Computed values

We ran r2SCAN on triclinic rubidium niobate and found that its Rb-projected ⟨ωph⟩ is 78 cm⁻¹, its Nb-projected ⟨ωph⟩ is 253 cm⁻¹ and its O-projected ⟨ωph⟩ is 420 cm⁻¹.
When monoclinic Na3Co(CO3)(PO4) (sodium cobalt carbonophosphate) (space group P21, monoclinic) is calculated with r2SCAN+U, the Na-projected ⟨ωph⟩ is 188 cm⁻¹, the Co-projected ⟨ωph⟩ is 199 cm⁻¹, the C-projected ⟨ωph⟩ is 1009 cm⁻¹, the P-projected ⟨ωph⟩ is 643 cm⁻¹ and the O-projected ⟨ωph⟩ is 494 cm⁻¹.
When Cu3Au-type NbIr3 is calculated with r2SCAN, the Nb-projected ⟨ωph⟩ is 188 cm⁻¹ and the Ir-projected ⟨ωph⟩ is 144 cm⁻¹.
We ran r2SCAN+U on triclinic Cr2MoSiO6 (space group P1, triclinic) and found that its Cr-projected ⟨ωph⟩ is 278 cm⁻¹, its Mo-projected ⟨ωph⟩ is 222 cm⁻¹, its Si-projected ⟨ωph⟩ is 468 cm⁻¹ and its O-projected ⟨ωph⟩ is 495 cm⁻¹.
When La2O2Se (space group P-3m1) is calculated with r2SCAN, the La-projected ⟨ωph⟩ is 135 cm⁻¹, the O-projected ⟨ωph⟩ is 336 cm⁻¹ and the Se-projected ⟨ωph⟩ is 135 cm⁻¹.
When monoclinic Ba5Zn2(BO3)4F2 (space group C2/c, monoclinic) is calculated with r2SCAN, the Ba-projected ⟨ωph⟩ is 100 cm⁻¹, the Zn-projected ⟨ωph⟩ is 192 cm⁻¹, the B-projected ⟨ωph⟩ is 892 cm⁻¹, the O-projected ⟨ωph⟩ is 452 cm⁻¹ and the F-projected ⟨ωph⟩ is 230 cm⁻¹.
We ran r2SCAN on ZnC4O4·2H2O (space group C2/c) and found that its Zn-projected ⟨ωph⟩ is 154 cm⁻¹, its H-projected ⟨ωph⟩ is 1688 cm⁻¹, its C-projected ⟨ωph⟩ is 855 cm⁻¹ and its O-projected ⟨ωph⟩ is 464 cm⁻¹.
When tetragonal KIO4 (potassium periodate) (space group I41/a, tetragonal) is calculated with r2SCAN, the K-projected ⟨ωph⟩ is 125 cm⁻¹, the I-projected ⟨ωph⟩ is 229 cm⁻¹ and the O-projected ⟨ωph⟩ is 404 cm⁻¹.